Calculations on Al<sub>2</sub>Ga<sub>3</sub>InN<sub>6</sub> in C222, orthorhombic ((001) in-plane biaxial strain of -3%) with evGW0@PBEsol yield a calculated min. direct gap of 3.096 eV.

With DFT-PBEsol, we obtain for Ti5Mo4Ni in P4/mmm a ΔE<sub>f</sub> of -0.1 eV/atom.

With DFT (r2SCAN), we obtain for InAuNi in Imma, orthorhombic (ε_[010] = +0.8%, uniaxial) a density of states N(E) averaged over approximately E<sub>F</sub> ± 0.2 eV of 0.433 states/eV per atom, a strain-induced change in total energy of 0.198 meV per atom and a uniaxial normal stress (compression negative) of 0.592 GPa.

Calculations on Zn<sub>4</sub>FeSc<sub>2</sub>Ge<sub>2</sub> in I4/mmm, tetragonal with hybrid DFT (HSE06) yield a density of states N(E) averaged over approximately E<sub>F</sub> ± 0.2 eV of 0.315 states/eV per atom, a spin polarization P close to the Fermi level of -22.91 % and a maximum local spin moment of 2.916 Bohr magnetons.